orthorhombic Ag₃Cu₃Sc₄ (Amm2) by AM05 (remark: doubtful: it includes the strain energy of another functional's geometry) → energy relative to the composition-weighted average of Sc₂Ag₃ and Sc₂Cu₃ in their I4/mmm forms 24.99 meV per atom